Calculated properties

compound  space group  case  theory  remark  result
tetragonal AsNbZr  I4/mmm, #139  (001) in-plane biaxial strain of +1.6%, no out-of-plane cell relaxation  hybrid DFT (HSE06)  -  DOS within ~0.2 eV of E<sub>F</sub> 0.454 states/eV per atom; strain energy 11.14 meV per atom; avg. in-plane stress (+ = tension) 5.735 GPa
Rb2MgSiS4  I-42m  -  DFT (PBEsol)  -  static dielectric constant 7
L10 PtV  -  +1% (001) biaxial strain  r²SCAN-L  -  DOS within ~0.2 eV of E<sub>F</sub> 0.790 states/eV per atom; ⟨v<sub>F</sub>⟩ 3.999 10⁵ m/s; strain energy 4.186 meV per atom; avg. in-plane stress (+ = tension) 4.627 GPa
tetragonal Ca<sub>2</sub>YZn<sub>3</sub>  P4/mmm, #123  -  DFT (PBEsol)  without LO-TO splitting  highest-frequency Γ mode without LO–TO splitting 177 cm^-1
orthorhombic Ni<sub>5</sub>Tl  Cmmm, #65  -  PET-OMat-S (machine-learned potential)  without LO-TO splitting  highest-frequency Γ mode without LO–TO splitting 246 cm^-1
orthorhombic Nb<sub>2</sub>PtSi<sub>2</sub>  Immm, #71  in the unit cell of Nb<sub>2</sub>NiSi<sub>2</sub>  DFT (PBEsol)  -  intrinsic resistivity at 300 K 17 uOhm cm
orthorhombic O<sub>8</sub>Sn<sub>3</sub>V  Immm, #71  -  hybrid DFT (HSE06)  doubtful: the cell and its end members may not have kept one structure  energy relative to the composition-weighted average of SnO<sub>2</sub> and VO<sub>2</sub> in their P42/mnm forms 10.85 meV per atom
tetragonal Al<sub>4</sub>Cu<sub>2</sub>Fe  I4/mmm, #139  -  optB86b-vdW  -  DOS within ~0.2 eV of E<sub>F</sub> 0.475 states/eV per atom